Calculated properties

compound	symmetry	case	method	density of states within about 0.4 eV of the Fermi level [states/eV per atom]
HfTiAuCu	P4mm	-	DFT-HSE06	0.421
NiCu2	P-3m1	neutral B interstitial, 27-atom cell	DFT-r2SCAN	0.569